Simulation summary

r2SCAN+rVV10 predicts that niobium diiodide (NbI₂) (space group F-43m, no. 216) has a crystallographic density Dx of 6.53 g/cm3, an energy above the lowest-energy combination of other phases of 108 meV per atom and a crystal binding energy relative to isolated atoms of 3.72 eV/atom. r2SCAN+rVV10 predicts that Tl3OI (space group R-3) has a heat of formation of -0.54 eV/atom. r2SCAN+U+rVV10 predicts that MnMgF₄ (space group Pnc2, no. 30) has a calculated min. direct gap of 4.45 eV. hybrid DFT (HSE06) predicts that Ba9Dy4Ga2O18 (space group P-3c1) has a mean atomic volume of 16.6 Å^3/atom.